formula & space group & method & remark & mixing enthalpy with respect to R3m HgZn$_2$S$_2$Se and R3m HgMg$_2$S$_2$Se [meV atom⁻¹] \\
\hline
Zn$_3$MgHg$_2$S$_4$Se$_2$ & #6 & rev-vdW-DF2+U & doubtful: it includes the strain energy of another functional's geometry & 5.496 \\